First-principles data

Calculations on InAl3Sb3As (P3m1) (under biaxial strain of +1% in the (11-20) plane) with DFT (r2SCAN) yield a unit-cell parameter a of 4.360 Å, a cell length c of 14.47 Å, a crystal density of 4.470 g/cm^3, a mean nearest-neighbour distance of 2.631 Å, a shortest Sb nearest-neighbour distance of 2.668 Å and a longest Sb–X distance (X = first-shell neighbor) of 2.842 Å.